Computed values

[DFT-PBEsol] Ag2Al3Co2In3 (Pm), (001) biaxial strain, ε = -4.5%: longest Al bond length in the first coordination shell = 3.347 Å, strain along the (001) plane normal = 6.950 %
[DFT-PBE] Al5InWO12 (P1), +1% biaxial strain in the (001) plane: longest Al bond length in the first coordination shell = 2.112 Å, strain along the (001) plane normal = -1.197 %
[DFT-PBEsol] AgAl3Cu2O6 (C2/m), (001) biaxial strain, ε = -1%: longest Al bond length in the first coordination shell = 1.956 Å, strain along the (001) plane normal = 1.121 %
[DFT-PBEsol] AlInPSb (Pmm2), +0.75% [100] uniaxial strain: longest Al bond length in the first coordination shell = 2.635 Å, strain averaged over the two transverse directions = -0.207 %
[DFT-PBEsol] AlGaNi8Y2 (Cmmm), (010) biaxial strain, ε = -0.5%: longest Al bond length in the first coordination shell = 2.429 Å, strain along the (010) plane normal = 0.402 %
[DFT-r2SCAN] In2GaAl2Sb5 (Cm), -1.5% biaxial strain in the (001) plane: longest Al bond length in the first coordination shell = 2.684 Å, strain along the (001) plane normal = 1.207 %
[DFT-PBE] AlGaInN3 (Cm), +2.4% [100] uniaxial strain: longest Al bond length in the first coordination shell = 1.950 Å, strain averaged over the two transverse directions = -0.648 %
[DFT-r2SCAN] AlMo (Cmmm), +4.5% [100] uniaxial strain: longest Al bond length in the first coordination shell = 3.427 Å, strain averaged over the two transverse directions = -1.660 %
[DFT-PBE] Al2Cu2Se3Te (C2), -0.8% [100] uniaxial strain: longest Al bond length in the first coordination shell = 2.624 Å, strain averaged over the two transverse directions = 0.270 %
[DFT-PBE] eta2-AlCu (C2/m), +2.4% biaxial strain in the (100) plane: longest Al bond length in the first coordination shell = 3.120 Å, strain along the (100) plane normal = -1.461 %
[DFT-PBEsol] Al6Sb5As (Pm), -1.5% uniaxial strain along [100]: longest Al bond length in the first coordination shell = 2.682 Å, strain averaged over the two transverse directions = 0.394 %
[PBE+D3(BJ)] AlB7N8 (Imm2): longest Al bond length in the first coordination shell = 1.639 Å
[DFT-PBEsol] AlGa3N3P (Cm), -3% [001] uniaxial strain: longest Al bond length in the first coordination shell = 1.936 Å, strain averaged over the two transverse directions = 0.704 %
[DFT-r2SCAN] Al3CuPtTi (Amm2), pressure: 3 GPa: longest Al bond length in the first coordination shell = 2.826 Å, (V − V0)/V0 = -1.934 %
[DFT-PBE] Al4B3P7 (Cm), (001) biaxial strain, ε = +0.5%: longest Al bond length in the first coordination shell = 2.419 Å, strain along the (001) plane normal = -0.233 %
[DFT-r2SCAN] Ga3AlB2N6 (Cm), at 10 GPa: longest Al bond length in the first coordination shell = 1.863 Å, (V − V0)/V0 = -3.957 %
[DFT (LDA)] AlGa2In3P6 (Cm), (001) biaxial strain, ε = +1.5%: longest Al bond length in the first coordination shell = 2.431 Å, strain along the (001) plane normal = -1.453 %
[DFT-PBE] SrAl2ZrO6 (Imm2), +1.6% biaxial strain in the (001) plane: longest Al bond length in the first coordination shell = 2.119 Å, strain along the (001) plane normal = -0.858 %
[DFT-PBEsol] Al2Ga2O8Si (C2/m), +0.8% [100] uniaxial strain: longest Al bond length in the first coordination shell = 2.004 Å, strain averaged over the two transverse directions = -0.194 %
[DFT (LDA)] Al4As4InSb (Imm2), +2.4% [100] uniaxial strain: longest Al bond length in the first coordination shell = 2.625 Å, strain averaged over the two transverse directions = -0.653 %
[DFT-PBEsol] AlBN2 (Cm), +4.5% [010] uniaxial strain: longest Al bond length in the first coordination shell = 2.169 Å, strain averaged over the two transverse directions = -1.084 %
[DFT-PBEsol] AgAl3Sn (Cm), pressure: 5 GPa: longest Al bond length in the first coordination shell = 3.142 Å, (V − V0)/V0 = -5.806 %
[DFT-PBEsol] AlCu2InO4 (P2/m), +1.5% [010] uniaxial strain: longest Al bond length in the first coordination shell = 1.994 Å, strain averaged over the two transverse directions = -0.318 %
[DFT-r2SCAN] Al8BaZr (C2/m), +1.2% [010] uniaxial strain: longest Al bond length in the first coordination shell = 3.303 Å, strain averaged over the two transverse directions = -0.340 %
[DFT-PBE] CoRh2CuAl8 (Cmmm), -2% biaxial strain in the (100) plane: longest Al bond length in the first coordination shell = 2.967 Å, strain along the (100) plane normal = 1.085 %
[DFT-PBEsol] Al2As3Ga2Sb (Fmm2): longest Al bond length in the first coordination shell = 2.627 Å
[DFT-PBE] Al3La2O9Y (Cmmm), (001) biaxial strain, ε = +0.8%: longest Al bond length in the first coordination shell = 1.926 Å, strain along the (001) plane normal = -0.573 %
[DFT-PBE] Al2GaInO6 (Cm), (001) biaxial strain, ε = +1%: longest Al bond length in the first coordination shell = 2.097 Å, strain along the (001) plane normal = -0.755 %
[DFT-PBEsol] AlGaO3 (Pmn21), (001) biaxial strain, ε = +1%: longest Al bond length in the first coordination shell = 1.813 Å, strain along the (001) plane normal = -0.018 %
[DFT-PBEsol] Ti3MoAl8 (Imm2), -2% uniaxial strain along [100]: longest Al bond length in the first coordination shell = 2.901 Å, strain averaged over the two transverse directions = 0.720 %
[DFT-r2SCAN] AlGa3Li4O8 (P1): longest Al bond length in the first coordination shell = 1.773 Å
[DFT-r2SCAN] Al3B5As8 (Cm), +1% biaxial strain in the (010) plane: longest Al bond length in the first coordination shell = 2.508 Å, strain along the (010) plane normal = -0.450 %